Formula	Symmetry	System	Method	Remark	Result
Ge-Si bond breaking by HF(aq) in SiGe modeled as a GeH₂(OH)-SiH₃ cluster	-	3 further explicit waters, etchant at 1 mol/L, direct path with no adduct	ωB97M-V/SMD//B3LYP-D4	this method missed its lab check; ωB97M-V's barriers for Ge and SiGe are far above those from measured etch rates	ΔG‡ at 25 °C (maximum rise in G from the reactants or any prior minimum) 150.3 kJ mol⁻¹; log10 k (Eyring, per bond, k in s⁻¹, 25 °C, 1 M etchant) -13.5; base-10 logarithm of the second-order rate constant per bond in L/(mol·s) from the Eyring equation at 25 °C and infinite dilution -13.5
NiAl	Pm-3m	free-standing 1.21 nm thick (110) film, 6 atomic layers, with 8.6 H atoms/nm² adsorbed in an ordered layer on the top face, 300 K, current along [001]	RPBE on rescaled r2SCAN geometries	not checked against measurements	conductance per unit width in the ballistic limit (Fermi energy shifted by -0.2 eV) 13.0 G₀/nm; conductance per unit width in the ballistic limit (Fermi energy shifted by -0.1 eV) 12.1 G₀/nm; conductance per unit width in the ballistic limit (Fermi energy shifted by +0.1 eV) 11.5 G₀/nm; conductance per unit width in the ballistic limit (Fermi energy shifted by +0.2 eV) 11.3 G₀/nm
polar orthorhombic (Pca21) ZrO₂ with Ca on 3.12% of the cation sites and compensating vacancies on 1.56% of the O sites	-	(001) film at -2% biaxial strain, one quasi-random Zr31CaO63 cell, uniform polarization reversal with the polar and spacer layers swapping roles	DFT (r2SCAN)	not checked against measurements	energy barrier to polarisation reversal, ΔEb 45.5 meV per formula unit; ΔE between final and initial polarization states, E_final − E_initial, with dopants kept on their original sites 23.4 meV per formula unit; spontaneous polarization Ps (half the switched charge along c) 53.7 μC/cm²
a-InGaZnO₄ cooled at a rate of 3 × 10¹² K/s	-	O atom (of a hydroxyl; neighbours Ga at 1.97 Å (which has 4 O), In at 2.23 Å (5 O), In at 2.58 Å (6 O); H at 0.993 Å; 0.99 Å from the defect) at interstitial H (charge -1; as a hydroxyl; nearest metals Ga at 2.3 Å, Ga at 2.5 Å, In at 2.7 Å, In at 2.9 Å and Ga at 2.9 Å)	HSE06 ΔSCF on r2SCAN geometries	a learned potential made the glass; it may ionize in a larger cell; metals trap two of the electrons, and in HSE06 such forms are almost never as stable as charge +1; includes a lasting rearrangement of the glass; without the cell's charged background, about 0.2 eV higher per unit of positive charge	O 1s XPS binding energy shift vs. the mean over O atoms in the defect-free film 1.53 eV
gaseous PEt3	-	name: triethylphosphine	ωB97X-D3(BJ)	-	P–C interatomic distance (central atom to ligand) 1.847 Å; angle C-P-C 100 °
H-loss step CH₂CCHC(CH₂)O* → CH₂C(O)CHCCH* + H* on the ScSi(010) slab (Sc/Si-terminated, bulk cell edges c < a < b)	-	-	RPBE//rev-vdW-DF2	-	activation energy (Ea) relative to the adsorbed reactant state 1.35 eV
amorphous mixed oxide of indium, gallium and zinc in the atomic proportions 1:3:6	-	Zn atom (bonded to 4 O; 3.62 Å from the defect) at interstitial H (charge +1; as a hydroxyl; nearest metals Ga at 2.4 Å, Zn at 2.4 Å, Ga at 2.6 Å, In at 2.9 Å and Ga at 3.1 Å)	DFT (r2SCAN)	not checked against measurements; a learned potential made the glass; without the cell's charged background, about 0.2 eV higher per unit of positive charge; with the core hole its sign may differ	initial-state Zn 1s core-level shift (CLS) from the mean Zn binding energy in the defect-free film -0.01 eV; ΔEB(Zn 1s, initial state) with respect to the same site in the defect-free cell 0.08 eV
gas-phase reaction ZnCl(NEt2) → Zn(NEt2) + Cl	-	-	CCSD(T)//PBE0-D3(BJ)	-	enthalpy of bond dissociation at 298 K 455.7 kJ mol⁻¹
gaseous PH2Cl	-	name: chlorophosphine	ωB97M-V//ωB97X-D3(BJ)	not checked against measurements	IE_ad 9.67 eV; EA_adiab 0.61 eV; vertical electron detachment energy of the anion 2.46 eV
MoF6 adsorbed on bare monoclinic HfO2(-111)	-	coverage 0.76 per nm², intact	r2SCAN+rVV10	at best metastable, as a reacted form is lower in r2SCAN+rVV10	q_ads (Bader, net) -0.50 e; vacuum-level change caused by the adsorbate 0.42 eV
atomic Cl on Cl-precovered Rh(211) (3.7 Cl/nm²)	-	1.07 nm² cell	rev-vdW-DF2	-	closest Cl(ads)–Rh(surf) contact 2.33 Å
diamond cubic Si	Fd3̄m	nitrogen-carbon pair (Nᵢ–C_{Si}), charge 0, spin 1/2, about C1 symmetry, nucleus: Si with 1 N at 1.73 Å, 1 C at 1.91 Å and 1 Si at 2.37 Å, with the most spin	r2SCAN on HSE06 geometries	the isotropic part lacks core polarization	Si-29 contact hyperfine constant -270 MHz; axial component b of the ²⁹Si hyperfine tensor (A∥ = a + 2b) -47.4 MHz
Al adatom on a CrB-type HfAl(001) surface terminated by both Al and Hf atoms	-	ideal cut	RPBE + transition-state theory with r2SCAN vibrations	the same calculation in r2SCAN missed its lab check on pure metals' adatoms; uses lower magnetic states in which it wasn't relaxed; this ideal face wouldn't be stable in equilibrium	base-10 logarithm of the defect diffusion coefficient (cm²/s) across [100] at 300 °C -14.3
tetragonal barium magnesium germanide BaMgGe	P4/nmm	r2SCAN structure	DFT (PBEsol)	-	product of bulk resistivity and electron mean free path for current along a, with constant mean free path 96.8 ×10⁻¹⁶ Ω m²; (ρ₀λ)_c, constant mean free path 220 ×10⁻¹⁶ Ω m²; resistivity scaling figure of merit ρλ (constant-λ approximation, from orientation-averaged σ) 119 ×10⁻¹⁶ Ω m²
NiSi(010) (clean surface, Pnma indexing, b = shortest axis)	-	C atom (in CH3In; bonded to 3 H and In) of reacted InMe3 (split into CH3In (on Ni and Si) and 2 × CH3 (on Si)), coverage 0.89 per nm²	RPBE ΔSCF on r2SCAN+rVV10 geometries	not checked against measurements; the thin slab distorts; the surface is metastable, as it has a lower form; other products may be lower	chemical shift ΔEb of the C 1s core level, vacuum-referenced by adding the adsorbate-free surface's work function, relative to C bound to 3 H and In in an isolated In(CH3)3 molecule -1.10 eV
gaseous IrCp(CO)(CNMe)	-	name: carbonyl(cyclopentadienyl)(methyl isocyanide)iridium	binary-encounter-Bethe (BEB) theory on Hartree-Fock orbitals with an ωB97M-V threshold	not checked against measurements; Hartree-Fock's electronic state may differ from DFT's	total ionization cross section at an incident electron energy of 8 eV 0.375 Å²; total ionization cross section at an incident electron energy of 10 eV 1.09 Å²; total ionization cross section at an incident electron energy of 12 eV 2.49 Å²; total ionization cross section at an incident electron energy of 15 eV 4.76 Å²; total ionization cross section at an incident electron energy of 20 eV 9.53 Å²; total ionization cross section at an incident electron energy of 30 eV 17.2 Å²